{"formula": "magnesite (MgCO3)", "sg": "R-3c", "case": "Al on Mg's site, in the growth that favours it most", "xc": "r2SCAN with HSE06 band edges", "remark": "further charges may be stable", "formation energy for EF in the middle of the band gap [eV]": 0.81}
{"formula": "Bi2GaAlO6", "sg": "P21/c, #14", "case": "Al diffusion via vacancies, ion charge: 3, path: the easiest", "xc": "HSE06 on a learned potential's paths", "migration barrier via the ion's own sites only [eV]": 6.25}